Q: What does ωB97M-V with measured sublimation enthalpies give for the reaction Ru(C6H6)(chd)(g) → Ru(s) + chd(g) + C6H6(g) (chd: 1,3-cyclohexadiene) (remark: this method missed its lab check)?
A: The 298 K reaction enthalpy is -1.21 eV.

Q: What does ωB97M(2) with measured sublimation enthalpies and rev-vdW-DF2's formation energy of the solid give for the reaction 3 Ir(C2H4)2Cp(g) + 5/3 Si3H8(g) → Ir3Si5(s) + 3 CpH(g) + 6 C2H4(g) + 31/6 H2(g) (remark: the same calculation in ωB97M-V missed its lab check)?
A: The 298 K reaction enthalpy is -3.64 eV.

Q: What does ωB97M-V with measured sublimation enthalpies give for the reaction Rh(EtCp)(chd)(g) + 9/4 CH3OH(g) → Rh(s) + 13/2 C2H4(g) + 9/4 CO(g) (chd: 1,3-cyclohexadiene) (remark: this method missed its lab check)?
A: The 298 K reaction enthalpy is 3.46 eV.

Task: estimate the ωB97M(2) with measured sublimation enthalpies result for the reaction Mo(C6H6)(CO)3(g) + 3/4 CH3CH2OH(g) → Mo(s) + 5/4 C6H6(g) + 3/4 CH3CHO(g) + 3/2 CO2(g) (remark: the same calculation in ωB97M-V missed its lab check).
Answer: 298 K reaction enthalpy -0.81 eV

Task: estimate the ωB97M(2) with measured sublimation enthalpies and rev-vdW-DF2's formation energy of the solid result for the reaction MoOCl4(g) + 2 SiCl4(g) + 7 H2(g) → MoSi2(s) + 12 HCl(g) + H2O(g) (remark: the same calculation in ωB97M-V missed its lab check).
Answer: 298 K reaction enthalpy 4.06 eV

Task: estimate the ωB97M-V with measured sublimation enthalpies and rev-vdW-DF2's formation energy of the solid result for the reaction Pt(PF3)4(g) + 2 SiH3Cl(g) → PtSi(s) + 4 PF3(g) + SiCl2(g) + 3 H2(g) (remark: this method missed its lab check).
Answer: 298 K reaction enthalpy 1.32 eV

Q: What does ωB97M(2) with measured sublimation enthalpies and rev-vdW-DF2's formation energy of the solid give for the reaction Ti(CH3)2Cp2(g) + 2 SiH4(g) → TiSi2(s) + 6 C2H4(g) (remark: the same calculation in ωB97M-V missed its lab check)?
A: The 298 K reaction enthalpy is 0.68 eV.

Q: What does ωB97M-V with measured sublimation enthalpies and rev-vdW-DF2's formation energy of the solid give for the reaction 3 Mo(PF3)6(g) + SiH4(g) → Mo3Si(s) + 18 PF3(g) + 2 H2(g) (remark: this method missed its lab check)?
A: The 298 K reaction enthalpy is 5.27 eV.

Q: What does ωB97M-V with measured sublimation enthalpies and rev-vdW-DF2's formation energy of the solid give for the reaction TiBr4(g) + 2 SiHCl3(g) + 2 H2(g) → TiSi(s) + SiCl4(g) + 4 HBr(g) + 2 HCl(g) (remark: this method missed its lab check)?
A: The 298 K reaction enthalpy is 3.57 eV.

Q: What does CCSD(T) with measured sublimation enthalpies and rev-vdW-DF2's formation energy of the solid give for the reaction Ni(CH2CHCH2)Cp(g) + 2 SiH3N(CH3)2(g) → NiSi2(s) + 2 CH3NCH2(g) + 4 C2H2(g) + 5 H2(g)?
A: The 298 K reaction enthalpy is 8.57 eV.

Task: estimate the ωB97M-V with measured sublimation enthalpies result for the reaction 5/2 [Al(N(CH3)2)3]2(g) + TaBr5(g) → Ta(s) + 5 Al(N(CH3)2)2Br(g) + 5 CH3NCH2(g) + 5/2 H2(g) (remark: this method missed its lab check).
Answer: 298 K reaction enthalpy 9.58 eV

Q: What does CCSD(T) with measured sublimation enthalpies give for the reaction Pt(CH3)2(CO)2(g) → Pt(s) + 2 CO(g) + 2 CH3(g)?
A: The 298 K reaction enthalpy is 3.12 eV.

Task: estimate the ωB97M-V with measured sublimation enthalpies and rev-vdW-DF2's formation energy of the solid result for the reaction IrCp(CO)2(g) + 2 Al(CH3)3(g) → IrAl(s) + Al(CH3)2Cp(g) + C2H4(g) + 2 CO(g) + 2 CH4(g) (remark: this method missed its lab check).
Answer: 298 K reaction enthalpy -1.52 eV

Q: What does ωB97M-V with measured sublimation enthalpies and rev-vdW-DF2's formation energy of the solid give for the reaction 2 [Al(N(CH3)2)3]2(g) + TiI4(g) → TiAl2(s) + 2 Al(N(CH3)2)I2(g) + 10 CH3NCH2(g) + 5 H2(g) (remark: this method missed its lab check)?
A: The 298 K reaction enthalpy is 16.10 eV.

Task: estimate the ωB97M-V with measured sublimation enthalpies result for the reaction Ir(EtCp)(cod)(g) + 2 chd(g) → Ir(s) + cyclo[C(CHCH3)CHCHCHCH](g) + 10/3 C6H6(g) + 9/2 H2(g) (chd: 1,3-cyclohexadiene, cod: 1,5-cyclooctadiene) (remark: this method missed its lab check).
Answer: 298 K reaction enthalpy 1.05 eV

Task: estimate the ωB97M(2) with measured sublimation enthalpies and rev-vdW-DF2's formation energy of the solid result for the reaction Ni(tmeda)Cl2(g) + 2/3 Si3H8(g) → NiSi(s) + tmeda(g) + SiCl2(g) + 8/3 H2(g) (tmeda: tetramethylethylenediamine) (remark: the same calculation in ωB97M-V missed its lab check).
Answer: 298 K reaction enthalpy -0.01 eV

Task: estimate the ωB97M-V with measured sublimation enthalpies and rev-vdW-DF2's formation energy of the solid result for the reaction 7 Al(CH3)3(g) + TiI4(g) → Al3Ti(s) + 4 AlI(g) + 21 CH3(g) (remark: this method missed its lab check).
Answer: 298 K reaction enthalpy 40.46 eV

Q: What does ωB97M-V with measured sublimation enthalpies and rev-vdW-DF2's formation energy of the solid give for the reaction Co(iPr-amd)2(g) + Al(CH3CH(CH2)CH3)3(g) → CoAl(s) + 3 CH3C(CH2)CH3(g) + 10/3 CH3CCH(g) + 2 CH3CN(g) + 2 HCN(g) + 47/6 H2(g) (iPr-amd: N,N'-diisopropylacetamidinate) (remark: this method missed its lab check)?
A: The 298 K reaction enthalpy is 13.44 eV.

Task: estimate the ωB97M(2) with measured sublimation enthalpies and rev-vdW-DF2's formation energy of the solid result for the reaction WCl5(g) + 9/2 SiH4(g) → WSi2(s) + 5/2 SiCl2(g) + 9 H2(g) (remark: the same calculation in ωB97M-V missed its lab check).
Answer: 298 K reaction enthalpy -1.16 eV

Task: estimate the ωB97M-V with measured sublimation enthalpies and rev-vdW-DF2's formation energy of the solid result for the reaction RhH(PF3)4(g) + 1/2 Si2H6(g) → RhSi(s) + 4 PF3(g) + 2 H2(g) (remark: this method missed its lab check).
Answer: 298 K reaction enthalpy -0.36 eV

Q: What does ωB97M(2) with measured sublimation enthalpies and rev-vdW-DF2's formation energy of the solid give for the reaction Rh(CH2CHCH2)3(g) + Al(C2H5)3(g) → RhAl(s) + 5/2 CH3CHCH2(g) + 15/4 C2H4(g) (remark: the same calculation in ωB97M-V missed its lab check)?
A: The 298 K reaction enthalpy is -1.05 eV.

Task: estimate the ωB97M(2) with measured sublimation enthalpies and rev-vdW-DF2's formation energy of the solid result for the reaction TaBr5(g) + 13/4 SiHCl3(g) + 13/4 H2(g) → TaSi2(s) + 5/4 SiBr4(g) + 39/4 HCl(g) (remark: the same calculation in ωB97M-V missed its lab check).
Answer: 298 K reaction enthalpy 6.02 eV

Q: What does ωB97M(2) with measured sublimation enthalpies and rev-vdW-DF2's formation energy of the solid give for the reaction Co(iPr-dad)2(g) + 2 SiH3N(CH3)2(g) → CoSi2(s) + 2 HN(CH3)2(g) + 10/3 CH3CCH(g) + 2 CH3CN(g) + C2H4(g) + 19/3 H2(g) + N2(g) (iPr-dad: 1,4-diisopropyl-1,4-diazabutadiene) (remark: the same calculation in ωB97M-V missed its lab check)?
A: The 298 K reaction enthalpy is 7.84 eV.

Q: What does ωB97M-V with measured sublimation enthalpies and rev-vdW-DF2's formation energy of the solid give for the reaction 3/2 [RhCl(CO)2]2(g) + 11/6 Si3H8(g) → Rh3Si4(s) + 3/2 SiCl2(g) + 6 CO(g) + 22/3 H2(g) (remark: this method missed its lab check)?
A: The 298 K reaction enthalpy is -4.70 eV.

Task: estimate the ωB97M-V with measured sublimation enthalpies and rev-vdW-DF2's formation energy of the solid result for the reaction 1/2 [Cu(Me-amd)]2(g) + [AlCl3]2(g) + 5/2 H2(g) → CuAl2(s) + CH3CHNCH3(g) + HCN(g) + 6 HCl(g) (Me-amd: N,N'-dimethylacetamidinate) (remark: this method missed its lab check).
Answer: 298 K reaction enthalpy 8.24 eV